Simulation summary

| Compound | Symmetry | Theory | Remark | Result |
|---|---|---|---|---|
| Na2B2ZrO6 | R-3m | HSE | - | calculated density 3.294 g/cm³; mean nearest-neighbour (NN) spacing 1.666 angstrom; a-axis length 5.191 angstrom; c-axis length 16.51 angstrom; average distance from the Na site to its 9 nearest neighbors 2.705 angstrom |
| Ba2LuBiO6 | Fm-3m | r²SCAN | - | calculated density 8.069 g/cm³; mean nearest-neighbour (NN) spacing 2.286 angstrom; a-axis length 8.532 angstrom; average distance from the Bi site to its 6 nearest neighbors 2.093 angstrom |
| Bi3Rb2CsTe2SSe3 | Cm | r²SCAN | - | calculated density 5.796 g/cm³; mean nearest-neighbour (NN) spacing 3.064 angstrom; a-axis length 7.612 angstrom; length of lattice vector b 13.23 angstrom; c-axis length 8.652 angstrom; conventional unit cell angle β 106.8 deg |
| SnCu4Ca | F-43m | r²SCAN | - | calculated density 7.388 g/cm³; mean nearest-neighbour (NN) spacing 2.687 angstrom; a-axis length 7.187 angstrom; average distance from the Sn site to its 16 nearest neighbors 3.013 angstrom |
| Sn2Co2Sr | I4/mmm | r²SCAN | - | calculated density 7.027 g/cm³; mean nearest-neighbour (NN) spacing 2.680 angstrom; a-axis length 4.293 angstrom; c-axis length 11.36 angstrom; average distance from the Sn site to its 4 nearest neighbors 2.497 angstrom |
| WRbCs2O3F3 | R3 | GGA-PBEsol | doubtful: the cells may differ in a second way, such as a distortion that only some of them made, so their differences needn't come from the stated change | calculated density 5.367 g/cm³; a-axis length 6.499 angstrom; c-axis length 16.24 angstrom |
| Zn2PdBa | R-3m | r²SCAN | - | calculated density 6.447 g/cm³; mean nearest-neighbour (NN) spacing 2.767 angstrom; a-axis length 4.420 angstrom; c-axis length 17.11 angstrom; average distance from the Pd site to its 6 nearest neighbors 2.590 angstrom |
| AlVB | Cmcm | r²SCAN | - | calculated density 4.541 g/cm³; mean nearest-neighbour (NN) spacing 2.091 angstrom; a-axis length 3.074 angstrom; length of lattice vector b 14.11 angstrom; c-axis length 2.993 angstrom; average distance from the V site to its 6 nearest neighbors 2.259 angstrom |
| NaAgTe | F-43m | r²SCAN | - | calculated density 5.277 g/cm³; mean nearest-neighbour (NN) spacing 2.978 angstrom; a-axis length 6.878 angstrom; average distance from the Ag site to its 4 nearest neighbors 2.978 angstrom |
| Ga2TeSH2 | P1 | r2SCAN+D3(BJ) | - | calculated density 3.910 g/cm³; mean nearest-neighbour (NN) spacing 1.859 angstrom; a-axis length 3.840 angstrom; length of lattice vector b 6.583 angstrom; c-axis length 10.77 angstrom; mean separation ⟨d⟩ between sulfur and its 3 closest neighbors 2.365 angstrom |
| Ba4H4IBr3 | I4mm | r²SCAN | - | calculated density 4.796 g/cm³; mean nearest-neighbour (NN) spacing 2.940 angstrom; a-axis length 6.511 angstrom; c-axis length 15.03 angstrom; average distance from the Br site to its 14 nearest neighbors 3.652 angstrom |
| LiSbS2 | Pnma | r2SCAN+D3(BJ) | - | calculated density 3.685 g/cm³; mean nearest-neighbour (NN) spacing 2.421 angstrom; a-axis length 5.951 angstrom; length of lattice vector b 3.859 angstrom; c-axis length 15.14 angstrom; average distance from the Li site to its 4 nearest neighbors 2.435 angstrom |